{"compound": "single Ag adatom on the Fe(100) surface", "method": "RPBE", "remark": "the same calculation in r2SCAN+rVV10 missed its lab check on metal adatoms", "ΔE_ads from the free atom (negative = exothermic) [eV]": -2.091}
{"compound": "monoclinic ZrO2", "space_group": "P21/c", "system": "interstitial N, net spin 1 μB at charge 0 and 0 μB at charge -1, in a metastable form at charge 0", "method": "DD-r²SCAN", "remark": "one charge is never the lowest (negative U); the host also self-traps holes; such barriers missed their lab check, and real ones can be far lower", "E_b (Marcus), hole capture, q = -1 [eV]": 0.28}
{"compound": "alpha-quartz silicon(IV) oxide", "space_group": "P3221", "system": "S substitutional on O adjacent to a Hf substitutional on Si, charge +1, spin 1/2, about C1 symmetry, nucleus: O with 2 Si at 1.62 Å, 3.25 Å from the atom with the most spin", "method": "HSE", "spin-up minus spin-down p occupation in the atom's PAW sphere [electrons]": 0.009}
{"compound": "otherwise unpassivated InP(110) surface", "system": "reaction In(CH3)2* → InCH3* + CH3(g) (desorption of a radical) at a surface P atom, 1.47 nm² cell", "method": "HSE06-D3(BJ)//r²SCAN+rVV10", "remark": "not checked against measurements; includes a rearrangement of the surface", "desorption energy (E_des) [eV]": 2.44}